| crystal | symmetry | case | observed | method | remark | specific surface energy [J m⁻²] |
|---|---|---|---|---|---|---|
| Cd4ZnS3Se2 | Imm2 | (100) surface, 8.2 Å film | - | LDA | - | 0.5 |
| hcp copper | P6$_{3}$/mmc | (0001) slab, 14.9 Å slab | Cu (Fm-3m): mean surface energy 1.67 J/m² (near melting point) | rSCAN | doubtful: it includes the strain energy of another functional's geometry | 1.5 |
| SnHfO4 | I41md | (110) surface, 7.3 Å film | - | PBE | - | 1.2 |
| Ti$_{2}$ZrCN$_{2}$ | P3m1 | (11-20) slab, 7.7 Å slab | - | LDA | doubtful: it includes the strain energy of another functional's geometry | 3.4 |
| MgLa6In | Cm | (010) surface, 9.4 Å film | - | PBE | - | 0.8 |
| ordered Ga$_{0.2}$Al$_{0.8}$Sb | R3m | (11-20) slab, 4.3 Å slab | - | PBEsol | - | 0.5 |
| ZrTi$_{2}$N$_{3}$ | Immm | (010) slab, 8.8 Å slab | - | r2SCAN | doubtful: it includes the strain energy of another functional's geometry | 1.5 |
| NbNO | I4$_{1}$md | (110) slab, 9.7 Å slab | - | PBE | - | 1.3 |